DFT results

- ZrGe7O16 [Immm], (0 1 0) face: DFT (r2SCAN) surface energy per unit area 0.9 J/m^2
- Zn2ScTe4 [P-3m1]: r2SCAN+rVV10 mean atomic volume 29 Å^3/atom
- Lu2HfSnS6 [Pmc2_1]: r2SCAN+rVV10 formation energy -1.7 eV per atom
- antifluorite-type dirubidium oxide: HSE06+D3 formation energy -1.1 eV per atom [measured: formation enthalpy = -82.9 kcal/mol (298 K)]